DFT results

* ordered Mg2.5Zn0.5Au (Pbam, no. 55): r2SCAN width of hyperbolic range 0.00 eV, mean interband ε2 from 800 to 2500 nm 64
* rhodplumsite (Pb2Rh3S2): r2SCAN width of hyperbolic range 0.00 eV, mean interband ε2 from 800 to 2500 nm 28
* Mg-Ag-Zn compound MgAg3Zn2 (P4/mmm, no. 123): r2SCAN width of hyperbolic range 0.00 eV, mean interband ε2 from 800 to 2500 nm 18
* Mg-Rh-In compound Mg3RhIn3 (P63/mmc, no. 194): r2SCAN width of hyperbolic range 0.00 eV, mean interband ε2 from 800 to 2500 nm 46
* Y-Mg-Ir compound YMg5Ir2 (Immm, no. 71): r2SCAN width of hyperbolic range 0.00 eV, mean interband ε2 from 800 to 2500 nm 37
* Ba-Ca-La-Rh compound BaCa2LaRh (P4/mmm, no. 123): r2SCAN width of hyperbolic range 0.00 eV, mean interband ε2 from 800 to 2500 nm 25
* gold indium antimonide Au3In3Sb (R-3, no. 148): r2SCAN width of hyperbolic range 0.00 eV, mean interband ε2 from 800 to 2500 nm 67
* AuGeTe (Pmn21, no. 31): r2SCAN+rVV10 width of hyperbolic range 0.58 eV, mean interband ε2 from 800 to 2500 nm 6.6
* Mg-Ru-In compound MgRuIn2 (Cmcm, no. 63): r2SCAN width of hyperbolic range 0.00 eV, mean interband ε2 from 800 to 2500 nm 41
* InCrSe2 (R3m): r2SCAN width of hyperbolic range 0.00 eV, mean interband ε2 from 800 to 2500 nm 6.9
* ordered Mg0.5Zn0.5Ag (I-4m2, no. 119): r2SCAN width of hyperbolic range 0.00 eV, mean interband ε2 from 800 to 2500 nm 43
* La-Mg-Al compound La6MgAl5 (Cmmm, no. 65): r2SCAN width of hyperbolic range 0.00 eV, mean interband ε2 from 800 to 2500 nm 33
* La-Sc-Au compound LaScAu2 (P4/mmm, no. 123): r2SCAN width of hyperbolic range 0.00 eV, mean interband ε2 from 800 to 2500 nm 33
* protactinium molybdenum silicide Pa2MoSi2 (P4/mbm, no. 127): r2SCAN width of hyperbolic range 0.00 eV, mean interband ε2 from 800 to 2500 nm 52
* Ga5Al6 (C2/m): r2SCAN width of hyperbolic range 0.00 eV, mean interband ε2 from 800 to 2500 nm 111
* Ca-Ir-Zn-Ga compound CaIrZnGa (Cmc21, no. 36): r2SCAN width of hyperbolic range 0.00 eV, mean interband ε2 from 800 to 2500 nm 35
* Sc2Cu4As5 (I4/mmm): r2SCAN width of hyperbolic range 0.00 eV, mean interband ε2 from 800 to 2500 nm 29
* ordered V2W0.5Mo2.5 (P4/mmm, no. 123): r2SCAN width of hyperbolic range 0.00 eV, mean interband ε2 from 800 to 2500 nm 35
* Sr-Ir-Cu compound SrIrCu3 (Cmcm, no. 63): r2SCAN width of hyperbolic range 0.00 eV, mean interband ε2 from 800 to 2500 nm 34
* MgAuZnGa (R3m): r2SCAN width of hyperbolic range 0.00 eV, mean interband ε2 from 800 to 2500 nm 24
* Ca2CuNiN2 (Pmmm): r2SCAN width of hyperbolic range 1.42 eV, mean interband ε2 from 800 to 2500 nm 3.1
* Y-Zr-Ir-In compound Y2ZrIr2In3 (Amm2, no. 38): r2SCAN width of hyperbolic range 0.00 eV, mean interband ε2 from 800 to 2500 nm 46
* Ti-Ta-Mo compound Ti2Ta2Mo (C2/m, no. 12): r2SCAN width of hyperbolic range 0.00 eV, mean interband ε2 from 800 to 2500 nm 49
* Y-Ag-Zn compound YAg2Zn3 (P6/mmm, no. 191): r2SCAN width of hyperbolic range 0.00 eV, mean interband ε2 from 800 to 2500 nm 38
* Ba-Pt-Zn compound BaPt2Zn3 (Cmcm, no. 63): r2SCAN width of hyperbolic range 0.00 eV, mean interband ε2 from 800 to 2500 nm 41
* V3Rh (Cmcm): r2SCAN width of hyperbolic range 0.00 eV, mean interband ε2 from 800 to 2500 nm 79
* Ca-Pd-Ag compound CaPdAg2 (Cmcm, no. 63): r2SCAN width of hyperbolic range 0.00 eV, mean interband ε2 from 800 to 2500 nm 31
* gadolinium copper silicide GdCuSi (P63/mmc, no. 194): r2SCAN width of hyperbolic range 0.00 eV, mean interband ε2 from 800 to 2500 nm 29
* ScNbZn6 (P4/mmm): r2SCAN width of hyperbolic range 0.00 eV, mean interband ε2 from 800 to 2500 nm 42
* La3Pd3Ge8 (C2/m): r2SCAN width of hyperbolic range 0.00 eV, mean interband ε2 from 800 to 2500 nm 38
* Sr-Ir-Al compound Sr2Ir2Al3 (C2/m, no. 12): r2SCAN width of hyperbolic range 0.00 eV, mean interband ε2 from 800 to 2500 nm 33
* lanthanum magnesium iridium silicide La2MgIr3Si4 (P-4m2, no. 115): r2SCAN width of hyperbolic range 0.00 eV, mean interband ε2 from 800 to 2500 nm 38